Na<sub>3</sub>ErBi<sub>2</sub>Se<sub>6</sub> [C2/m] by HSE06 hybrid DFT (remark: 4f levels left out) → calculated lowest direct bandgap 2.63 eV
Zr<sub>2</sub>Ni<sub>3</sub>RhSi<sub>4</sub> [P-4m2] by r2SCAN meta-GGA → bulk modulus B 190 GPa